crystal	symmetry	system	method	E_vac − E_VBM [eV]
AgP2	#14	(100) face, terminated by Ag over P, from the bulk band edges	r²SCAN	3.85